transition-state theory on rev-vdW-DF2//r2SCAN+rVV10 predicts that the reaction O-H* + Ru(tmm)(CO)3 → O-Ru(CO)3(tmm·H)* (Ru(tmm)(CO)3 = tricarbonyl(trimethylenemethane)ruthenium) at a full inhibitor layer of bis(dimethylamino)dimethylsilane (bound by SiMe2(NMe2)2 + H* → SiC4H12N* + C2H7N; 0.7 per nm²) on methylated amorphous SiO<sub>2</sub> with 2.8 Si-CH<sub>3</sub>/nm² and 1.4 OH/nm² (model of SiOCH) (1.45 nm² cell, gas at 10 Pa) (remark: not checked against measurements; one patch of a glass that a learned potential made; the slab may have a lower form; with estimated vibrations) has a log10 of the rate constant of the reaction from the adsorbed state in s⁻¹ (250 °C) of -4.7.
transition-state theory on HSE06-D3(BJ)//r2SCAN+rVV10 predicts that the reaction [C4H9S]* + HfCp2Me2 → Me* + [C4H9S]Hf(C5H5)2Me (HfCp2Me2 = bis(cyclopentadienyl)dimethylhafnium) at a full inhibitor layer of butanethiol (bound by BuSH + OH* → C4H9S* + H2O; 3.3 per nm²), less one molecule per cell, on amorphous HfO2 with 6.7 OH per nm² (1.19 nm² cell, gas at 10 Pa) (remark: not checked against measurements; an unconfirmed saddle; one patch of a glass that a learned potential made; with estimated vibrations) has a log10 of the rate constant of the reaction from the adsorbed state in s⁻¹ (250 °C) of 0.2.